| Formula | Space group | Functional | Result |
|---|---|---|---|
| Na₆NiSi₂ | P3̄m1, #164 | DFT (r2SCAN) | rms Fermi velocity 7.39 10⁵ m/s; middle plasma frequency divided by the lowest 1.5 |
| Zr₃TaC₄ | Cmmm, #65 | DFT (r2SCAN) | rms Fermi velocity 8.22 10⁵ m/s; plasma frequency ωp along a 5.20 eV; intraband plasma frequency for b-axis polarisation 5.26 eV; c-axis plasma energy ħω_p 5.22 eV |
| Ba₂Nb₅V₃O₁₁N | Amm2, #38 | DFT (r2SCAN) | rms Fermi velocity 3.67 10⁵ m/s; plasma frequency ωp along a 2.25 eV; intraband plasma frequency for b-axis polarisation 2.90 eV; c-axis plasma energy ħω_p 2.84 eV |
| filled skutterudite BaRu₄P₁₂ | - | DFT (r2SCAN) | rms Fermi velocity 2.99 10⁵ m/s |
| MgCu2Ga | P63/mmc | DFT (r2SCAN) | rms Fermi velocity 10.79 10⁵ m/s; plasma frequency ωp along a 7.80 eV; intraband plasma frequency for b-axis polarisation 7.80 eV; c-axis plasma energy ħω_p 5.55 eV |
| Y₃Te₂Se | P3̄m1, #164 | DFT (r2SCAN) | rms Fermi velocity 5.91 10⁵ m/s; plasma frequency ωp along a 4.50 eV; intraband plasma frequency for b-axis polarisation 4.50 eV; c-axis plasma energy ħω_p 4.31 eV |
| Zr₅Cu₄ | I4/mmm, #139 | DFT (r2SCAN) | rms Fermi velocity 3.44 10⁵ m/s; plasma frequency ωp along a 3.76 eV; intraband plasma frequency for b-axis polarisation 3.76 eV; c-axis plasma energy ħω_p 1.21 eV |
| AlS2 | P-3m1 | DFT (r2SCAN) | rms Fermi velocity 5.31 10⁵ m/s; plasma frequency ωp along a 3.92 eV; intraband plasma frequency for b-axis polarisation 3.92 eV; c-axis plasma energy ħω_p 6.28 eV; average in-plane plasma frequency (r2SCAN) 3.92 eV |
| GeTaS3 | Pnma | DFT (r2SCAN) | rms Fermi velocity 3.68 10⁵ m/s; plasma frequency ωp along a 0.72 eV; intraband plasma frequency for b-axis polarisation 3.74 eV; c-axis plasma energy ħω_p 0.88 eV |
| Ta3Nb3O10F8 | Cm | DFT (r2SCAN) | rms Fermi velocity 3.83 10⁵ m/s; plasma frequency ωp along a 2.43 eV; intraband plasma frequency for b-axis polarisation 3.04 eV; c-axis plasma energy ħω_p 2.36 eV |
| BaSrBiZnO₆ | F4̄3m, #216 | DFT (r2SCAN) | rms Fermi velocity 2.49 10⁵ m/s; plasma frequency ωp along a 2.56 eV; intraband plasma frequency for b-axis polarisation 2.56 eV; c-axis plasma energy ħω_p 2.56 eV |
| D022-TiGa₃ | - | DFT (r2SCAN) | rms Fermi velocity 6.49 10⁵ m/s; plasma frequency ωp along a 4.98 eV; intraband plasma frequency for b-axis polarisation 4.98 eV; c-axis plasma energy ħω_p 4.49 eV |